| Crystal | System | Functional | Remark | q(E_F = E_VBM), a-InGa3Zn2O8 [e] | Defect charge state with the Fermi level at the conduction band edge of amorphous InGa3Zn2O8 [e] |
|---|---|---|---|---|---|
| O vacancy decorated with 2 H atoms near the amorphous HfO2/amorphous InGa3Zn2O8 interface | distance from interface 1 into the amorphous InGa3Zn2O8: 0.7 Å | HISS | one site in one model; shallow levels aren't counted; the passivant doesn't stay bonded at the defect; includes a wider rearrangement of the stack | 4 | 2 |